Computed values

Crystal & Symmetry & Functional & Result & observed \\
\hline
HfGeO4 & I41/amd & r2SCAN & ρ$_{calc}$ 7.51 g cm⁻³; decomposition energy (negative if stable) 20 meV/atom; atomization energy per atom 6.41 eV/atom & - \\
monoclinic Sr$_{3}$Al$_{2}$As$_{4}$ & C2/c & r2SCAN & ρ$_{calc}$ 4.22 g cm⁻³; decomposition energy (negative if stable) -39 meV/atom; atomization energy per atom 3.84 eV/atom & density 4.259 g/cm³ (monoclinic, 200 K, from X-ray cell) \\
YAB (yttrium aluminium borate) & - & r2SCAN & ρ$_{calc}$ 3.74 g cm⁻³; decomposition energy (negative if stable) -19 meV/atom; atomization energy per atom 6.77 eV/atom & density 3.72 g/cm³ (huntite type, single crystal) \\
Sb3Se4 & C2/m & r2SCAN+rVV10 & ρ$_{calc}$ 5.85 g cm⁻³; decomposition energy (negative if stable) 95 meV/atom; atomization energy per atom 2.92 eV/atom; D(E$_{F}$) 0.19 per eV per atom & - \\
monoclinic Ag$_{16}$Sn$_{7}$MoTe$_{16}$Se$_{8}$ & Pm & r2SCAN+rVV10 & ρ$_{calc}$ 6.00 g cm⁻³; decomposition energy (negative if stable) 101 meV/atom; atomization energy per atom 3.10 eV/atom; D(E$_{F}$) 0.00 per eV per atom & - \\
Ge3Se2S & C2/m & HSE06+D3 & ρ$_{calc}$ 5.56 g cm⁻³; decomposition energy (negative if stable) 81 meV/atom & - \\
triclinic Cu$_{2}$InAlSe$_{2}$S$_{2}$ & P1 & r2SCAN & ρ$_{calc}$ 4.79 g cm⁻³; decomposition energy (negative if stable) 43 meV/atom; atomization energy per atom 3.82 eV/atom & - \\
tetragonal CaFe$_{4}$Al$_{8}$ & I4/mmm & r2SCAN & ρ$_{calc}$ 4.13 g cm⁻³; decomposition energy (negative if stable) -25 meV/atom; atomization energy per atom 4.11 eV/atom; D(E$_{F}$) 0.46 per eV per atom & - \\